DFT results

We ran r²SCAN on La$_{2}$PdSi$_{3}$ (No. 69) and found that its ε$_{2}$ at 3 eV excluding the intraband (Drude) term is 14 and its ε$_{2}$ at 5 eV excluding the intraband (Drude) term is 9.1.
We ran r²SCAN on Cu$_{3}$Hf$_{3}$Ni$_{2}$ (No. 189) and found that its ε$_{2}$ at 0.5 eV excluding the intraband (Drude) term is 72, its ε$_{2}$ at 0.75 eV excluding the intraband (Drude) term is 60, its ε$_{2}$ at 1 eV excluding the intraband (Drude) term is 51, its ε$_{2}$ at 1.25 eV excluding the intraband (Drude) term is 34, its ε$_{2}$ at 1.5 eV excluding the intraband (Drude) term is 26 and its ε$_{2}$ at 2 eV excluding the intraband (Drude) term is 15.
We ran r²SCAN on Ge$_{4}$Ir$_{3}$La$_{2}$Pt (No. 115) and found that its ε$_{2}$ at 0.5 eV excluding the intraband (Drude) term is 44, its ε$_{2}$ at 0.75 eV excluding the intraband (Drude) term is 39, its ε$_{2}$ at 1 eV excluding the intraband (Drude) term is 41, its ε$_{2}$ at 1.25 eV excluding the intraband (Drude) term is 37, its ε$_{2}$ at 1.5 eV excluding the intraband (Drude) term is 25 and its ε$_{2}$ at 2 eV excluding the intraband (Drude) term is 12.
When Al$_{4}$Ca$_{2}$NiPt$_{3}$ (No. 115) is calculated with r²SCAN, the ε$_{2}$ at 3 eV excluding the intraband (Drude) term is 6.0 and the ε$_{2}$ at 5 eV excluding the intraband (Drude) term is 5.4.
We ran r²SCAN+rVV10 on Ca4YSe5 (I4/mmm) and found that its ε$_{2}$ at 0.5 eV excluding the intraband (Drude) term is 0.04, its ε$_{2}$ at 0.75 eV excluding the intraband (Drude) term is 12, its ε$_{2}$ at 1 eV excluding the intraband (Drude) term is 4.3, its ε$_{2}$ at 1.25 eV excluding the intraband (Drude) term is 1.7, its ε$_{2}$ at 1.5 eV excluding the intraband (Drude) term is 1.0 and its ε$_{2}$ at 2 eV excluding the intraband (Drude) term is 0.44.
When ZnGa5Sn (P4/mmm) is calculated with r²SCAN, the ε$_{2}$ at 3 eV excluding the intraband (Drude) term is 8.3 and the ε$_{2}$ at 5 eV excluding the intraband (Drude) term is 1.9.
We ran r²SCAN on TiCrCo (Imma) and found that its ε$_{2}$ at 0.5 eV excluding the intraband (Drude) term is 68, its ε$_{2}$ at 0.75 eV excluding the intraband (Drude) term is 49, its ε$_{2}$ at 1 eV excluding the intraband (Drude) term is 44, its ε$_{2}$ at 1.25 eV excluding the intraband (Drude) term is 38, its ε$_{2}$ at 1.5 eV excluding the intraband (Drude) term is 38 and its ε$_{2}$ at 2 eV excluding the intraband (Drude) term is 33.
When Nb$_{3}$Sn$_{2}$V$_{4}$ (No. 164) is calculated with r²SCAN, the ε$_{2}$ at 0.5 eV excluding the intraband (Drude) term is 51, the ε$_{2}$ at 0.75 eV excluding the intraband (Drude) term is 50, the ε$_{2}$ at 1 eV excluding the intraband (Drude) term is 33, the ε$_{2}$ at 1.25 eV excluding the intraband (Drude) term is 29, the ε$_{2}$ at 1.5 eV excluding the intraband (Drude) term is 28 and the ε$_{2}$ at 2 eV excluding the intraband (Drude) term is 28.
When Cu$_{3}$GeLa (No. 63) is calculated with r²SCAN, the ε$_{2}$ at 3 eV excluding the intraband (Drude) term is 11 and the ε$_{2}$ at 5 eV excluding the intraband (Drude) term is 8.1.
We ran r²SCAN on LaZnIn4 (P21/m) and found that its ε$_{2}$ at 3 eV excluding the intraband (Drude) term is 14 and its ε$_{2}$ at 5 eV excluding the intraband (Drude) term is 4.3.
When LaY$_{3}$ (No. 194) is calculated with r²SCAN, the ε$_{2}$ at 3 eV excluding the intraband (Drude) term is 9.7 and the ε$_{2}$ at 5 eV excluding the intraband (Drude) term is 3.6.
When NiPdGa2 (P21) is calculated with r²SCAN, the ε$_{2}$ at 3 eV excluding the intraband (Drude) term is 15 and the ε$_{2}$ at 5 eV excluding the intraband (Drude) term is 9.3.
We ran r²SCAN on MgMo$_{2}$Si$_{2}$ (No. 127) and found that its ε$_{2}$ at 3 eV excluding the intraband (Drude) term is 16 and its ε$_{2}$ at 5 eV excluding the intraband (Drude) term is 12.
We ran r²SCAN on CSbY$_{2}$ (No. 194) and found that its ε$_{2}$ at 3 eV excluding the intraband (Drude) term is 6.6 and its ε$_{2}$ at 5 eV excluding the intraband (Drude) term is 8.4.
We ran r²SCAN on Cu$_{3}$Si (No. 47) and found that its ε$_{2}$ at 3 eV excluding the intraband (Drude) term is 11 and its ε$_{2}$ at 5 eV excluding the intraband (Drude) term is 6.9.
We ran r²SCAN+rVV10 on BaRh$_{2}$Sb (No. 166) and found that its ε$_{2}$ at 0.5 eV excluding the intraband (Drude) term is 20, its ε$_{2}$ at 0.75 eV excluding the intraband (Drude) term is 20, its ε$_{2}$ at 1 eV excluding the intraband (Drude) term is 28, its ε$_{2}$ at 1.25 eV excluding the intraband (Drude) term is 17, its ε$_{2}$ at 1.5 eV excluding the intraband (Drude) term is 15 and its ε$_{2}$ at 2 eV excluding the intraband (Drude) term is 12.
When Ag$_{4}$LaZn$_{8}$ (No. 139) is calculated with r²SCAN, the ε$_{2}$ at 0.5 eV excluding the intraband (Drude) term is 168, the ε$_{2}$ at 0.75 eV excluding the intraband (Drude) term is 73, the ε$_{2}$ at 1 eV excluding the intraband (Drude) term is 36, the ε$_{2}$ at 1.25 eV excluding the intraband (Drude) term is 22, the ε$_{2}$ at 1.5 eV excluding the intraband (Drude) term is 18 and the ε$_{2}$ at 2 eV excluding the intraband (Drude) term is 16.
We ran r²SCAN on Ag$_{3}$CaO$_{12}$Rh$_{4}$ (No. 204) and found that its ε$_{2}$ at 3 eV excluding the intraband (Drude) term is 7.6 and its ε$_{2}$ at 5 eV excluding the intraband (Drude) term is 5.2.
We ran r²SCAN on Hf3TaNi2 (Fmm2) and found that its ε$_{2}$ at 3 eV excluding the intraband (Drude) term is 13 and its ε$_{2}$ at 5 eV excluding the intraband (Drude) term is 7.3.
We ran r²SCAN on Ir$_{4}$ScZr$_{3}$ (No. 47) and found that its ε$_{2}$ at 3 eV excluding the intraband (Drude) term is 15 and its ε$_{2}$ at 5 eV excluding the intraband (Drude) term is 14.
When B$_{4}$GdMn (No. 55) is calculated with r²SCAN, the ε$_{2}$ at 3 eV excluding the intraband (Drude) term is 13 and the ε$_{2}$ at 5 eV excluding the intraband (Drude) term is 9.9.
When BaPdZn (No. 194) is calculated with r²SCAN, the ε$_{2}$ at 3 eV excluding the intraband (Drude) term is 8.1 and the ε$_{2}$ at 5 eV excluding the intraband (Drude) term is 2.2.
We ran r²SCAN on CoGaInLa$_{2}$ (No. 123) and found that its ε$_{2}$ at 0.5 eV excluding the intraband (Drude) term is 76, its ε$_{2}$ at 0.75 eV excluding the intraband (Drude) term is 54, its ε$_{2}$ at 1 eV excluding the intraband (Drude) term is 44, its ε$_{2}$ at 1.25 eV excluding the intraband (Drude) term is 36, its ε$_{2}$ at 1.5 eV excluding the intraband (Drude) term is 25 and its ε$_{2}$ at 2 eV excluding the intraband (Drude) term is 16.
We ran r²SCAN on Ag2Au2Al (Cmc21) and found that its ε$_{2}$ at 0.5 eV excluding the intraband (Drude) term is 112, its ε$_{2}$ at 0.75 eV excluding the intraband (Drude) term is 50, its ε$_{2}$ at 1 eV excluding the intraband (Drude) term is 36, its ε$_{2}$ at 1.25 eV excluding the intraband (Drude) term is 28, its ε$_{2}$ at 1.5 eV excluding the intraband (Drude) term is 22 and its ε$_{2}$ at 2 eV excluding the intraband (Drude) term is 13.